First-principles data

formula  space group  system  functional  result
AsGaAl2N4  P-42m  -  DFT-PBEsol  near-Fermi-level density of states (DOS, window half-width ≈ 0.2 eV) 0.188 states/eV per atom
LaFeSi  P4/nmm  -4.5% [001] uniaxial strain  SevenNet-0 (machine-learned potential)  lowest zone-centre optic mode frequency (negative when imaginary) 71.44 cm⁻¹
RhPt  R-3m  sheared by +2.4% between the [1-100] and [11-20] axes  DFT-PBE  near-Fermi-level density of states (DOS, window half-width ≈ 0.2 eV) 1.791 states/eV per atom; avg. Fermi velocity vF 4.084 10⁵ m/s; strain energy per atom 2.433 meV/atom; shear stress component 2.279 GPa
LiScO2  P-6m2  -  GW (G₀W₀@PBE)  theoretical bandgap 5.3 eV